Simulation summary

compound, symmetry, case, functional, remark, result
Lu2Pt, Pnma, -, r2SCAN, -, enthalpy of formation -1.1 eV atom⁻¹
BaNi2P2, I4/mmm, "(001) surface, no spin", PBE, -, surface energy σ 0.7 J m⁻²
"SnSe (dopant: Na, doping density: 10^19/cm³, growth: 400 °C at anion share 1)", -, -, VASP (PBEsol with hybrid band edges), -, log₁₀ of the free-hole density nh in cm⁻³ 19.03; log₁₀ of the concentration of compensating charges in cm⁻³ 13.09; thermodynamic supersaturation -0.223 eV
Ge₂PtRu₂Zr₂, "P4̄m2, tetragonal", no spin, r2SCAN, -, enthalpy of formation -0.7 eV atom⁻¹
BaFe₄O₇, "P312, trigonal", -, r2SCAN+U, -, magnetic moment 0.0 μB/atom
α-O₈Pb₃V₂, "C2, monoclinic", -, HSE06, -, theoretical smallest direct gap 4.05 eV
Pd9P, Cm, -, r2SCAN, -, enthalpy of formation -0.2 eV atom⁻¹
Cl₉Er₂Na₃, "R32, rhombohedral", -, r2SCAN, 4f moments left out, magnetic moment 0.0 μB/atom
β-MnNaO₂, -, -, r2SCAN+U, -, enthalpy of formation -2.1 eV atom⁻¹
CaLaNi₄, "R3̄m, rhombohedral", -, r2SCAN, -, enthalpy of formation -0.2 eV atom⁻¹
BaPd, "Pm3̄m, cubic", -, PBE, -, volume 30 Å^3/atom
CaRhSi, P213, -, r2SCAN, -, volume 21 Å^3/atom
CAN-SiO₂ with 12 bridging CH₂ groups, -, -, our DFT code (rVV10), -, index of refraction 1.595; εs 3.76; theoretical density 1.61 g/cm3
CaS₂Sn, "P2₁/c, monoclinic", -, r2SCAN+rVV10, -, volume 24 Å^3/atom
Cl₁₃Li₅Pb₂(102̄) slab, "P1̄, triclinic", -, band alignment in G0W0 (on r2SCAN's bands), -, "quasiparticle ionisation energy (IE) from G_0W_0 9.27 eV; E_vac − E_CBM (G0W0, most stable face) 5.77 eV"
O₂STeU₂, "P4mm, tetragonal", -, "PET-OMat, on slabs that it relaxed and DFT didn't", -, "area-weighted surface energy ⟨γ⟩ from the Wulff construction (MLIP-relaxed slabs, no DFT relaxation) 0.28 J m⁻²; fraction of the equilibrium crystal shape covered by its dominant {hkl} family, from slabs relaxed only with a machine-learning potential 76 %; flatness of the Wulff construction from ML-relaxed slabs without DFT relaxation 6; elongation of the equilibrium crystal habit, based on surface slabs optimised with a machine-learned potential alone 1; ECS sphericity from surface slabs optimised with an ML potential alone 0.57"
BaCd₂Pt(001) slab, "Cmcm, orthorhombic", -, PBE, -, electron work function 3.5 eV
LaRu2RhB2, Cmmm, -, r2SCAN, -, enthalpy of formation -0.6 eV atom⁻¹
B(CH3)2Cl precursor at a process temperature of 300 °C, -, -, B3LYP-D3(BJ) saddle energies with OrbMol vibrations in transition-state theory and a hole-coating simulation, -, "common logarithm of the pressure–time product needed to coat the hole, in Pa·s 1.69"
La2Pt2InSnGe2, Pmmn, -, r2SCAN, -, volume 23 Å^3/atom
CaRh2Si2, I4/mmm, -, r2SCAN+rVV10, -, theoretical density 6.10 g/cm3; energy relative to competing phases -122 meV/atom; cohesive energy 5.74 eV atom⁻¹; electronic DOS g(EF) 0.28 per eV per atom
GeHf₃O₈, "I4̄2m, tetragonal", -, HSE06, -, theoretical bandgap energy 6.4 eV
BaIrGa, P4/nmm, (001) surface, r2SCAN, -, valence band maximum below the vacuum level 2.1 eV
BaIr₁₂Lu₁₁, "P4/mmm, tetragonal", -, r2SCAN, -, enthalpy of formation -0.9 eV atom⁻¹